Simulation summary

Within r²SCAN, the Σ83 (119)[1-10] symmetric tilt grain boundary in rock-salt MgO is found to have a d_min(Mg-Mg) of 2.74 Å, a Mg-O distance of closest approach of 1.80 Å and a d_min(O-O) of 2.83 Å.